Computed values

Task: estimate the LDA result for chromium(II,III) fluoride (Cr$_2$F$_5$) [C2/c, no. 15] (spin-unpolarized) (remark: doubtful: it includes the strain energy of another functional's geometry).
Answer: E − E(FM start) 1534 meV per Cr atom

Q: What does r²SCAN give for CrNbS$_4$ [Cmmm, no. 65] ((110)-layered antiferromagnetic order) (remark: doubtful: it includes the strain energy of another functional's geometry)?
A: The E − E(FM start) is -79.86 meV per Cr atom.

Q: What does LDA give for CaCr4S8 [R-3m] (no spin)?
A: The E − E(FM start) is 329.7 meV per Cr atom.

Task: estimate the PBE+U result for CrPS4 [C2/m] (no spin) (remark: doubtful: it includes the strain energy of another functional's geometry).
Answer: E − E(FM start) 3195 meV per Cr atom